Simulation summary

We ran HSE on an Y vacancy in cubic yttrium sesquioxide (charge +1, spin 1, on the Y site with 6 O at a mean 2.28 Å, about C1 symmetry, nucleus: Y with 6 O at 2.21 to 2.33 Å, 2.28 Å from the atom with the most spin) (remark: the state is in doubt; the isotropic part lacks core polarization) and found that its principal ⁸⁹Y hyperfine value (smallest in size) is 3.13 MHz, its principal ⁸⁹Y hyperfine value (middle in size) is 3.21 MHz and its principal ⁸⁹Y hyperfine value (largest in size) is 3.56 MHz.